Computed values

Q: What does LAK give for SnReS3Se (P3m1, #156) (remark: doubtful: it includes the strain energy of another functional's geometry)?
A: The formation energy is -0.2 eV per atom.